Simulation summary

* clean W(110) vs. methylated amorphous SiO2 as a proxy for SiOCH, with Si-CH3 and OH densities of 2.8 and 1.4 nm⁻², initial uptake of tricarbonyl(2,3-dimethylbutadiene)ruthenium with no inhibitor, precursor at 10 Pa: transition-state theory on r²SCAN+rVV10 (no better than guessing on published processes) (remark: this method missed its lab check on sticking probabilities; first steps on ideal surfaces, not a film's selectivity; one patch of a glass that a learned potential made; the slab may have a lower form; this approach missed its lab check on selectivity; uptake on SiOCH may be too low; uptake on W(110) may be too high) orders of magnitude by which uptake on W(110) is faster than on SiOCH at 150 °C 13.3